When carbon disulfide [P4_2/mnm] ((001) biaxial strain, ε∥ = +2.25%, ε⊥ = 0) is calculated with vdW-DF, the softest optical mode frequency at q = 0 (negative if unstable) is 57.37 cm-1.
When SrCaNI [R3m] is calculated with DFT (PBEsol), the softest optical mode frequency at q = 0 (negative if unstable) is 70.76 cm-1.
We ran MACE-MPA-0 (machine-learned potential) on LaScAl2O6 (lanthanum scandium aluminum oxide) [P-3m1] and found that its softest optical mode frequency at q = 0 (negative if unstable) is 105.9 cm-1.
When intermetallic TiFePtNi [P4mm] is calculated with MACE-MPA-0 (machine-learned potential), the softest optical mode frequency at q = 0 (negative if unstable) is 125.2 cm-1.
When C16H22Se8 [P-1] is calculated with rVV10, the softest optical mode frequency at q = 0 (negative if unstable) is 29.88 cm-1.
We ran PET-MAD-S 1.6 (machine-learned potential) on YPd6Sb [P4/mmm] and found that its softest optical mode frequency at q = 0 (negative if unstable) is 68.53 cm-1.
We ran PET-OMat-S (machine-learned potential) on Ti2Ir2Co2MgGa [P-4m2] and found that its softest optical mode frequency at q = 0 (negative if unstable) is 103.9 cm-1.
When intermetallic CrPd5Cu2 [I4/mmm] is calculated with DFT (PBEsol) (remark: not the ground state), the softest optical mode frequency at q = 0 (negative if unstable) is 109.7 cm-1.
When intermetallic Fe5Co2Pd [R3m] is calculated with MACE-MPA-0 (machine-learned potential), the softest optical mode frequency at q = 0 (negative if unstable) is 113.6 cm-1.
We ran PET-OMat-S (machine-learned potential) on intermetallic HfTiMoCo [P4mm] and found that its softest optical mode frequency at q = 0 (negative if unstable) is 98.06 cm-1.
When Mg4Cd2STe5 [P3m1] is calculated with PET-MAD-S 1.6 (machine-learned potential), the softest optical mode frequency at q = 0 (negative if unstable) is 23.02 cm-1.
When RaSrSTe [R3m] is calculated with DFT (PBEsol), the softest optical mode frequency at q = 0 (negative if unstable) is 67.95 cm-1, the direction-averaged optical dielectric constant is 5.692, the long-wavelength refractive index n∞ averaged over polarisation directions is 2.386 and the extraordinary minus ordinary refractive index is -0.003.